At the HSE06 level, antimony selenide bromide (SbSeBr) (Pnma) shows a calculated least direct gap of 2.16 eV.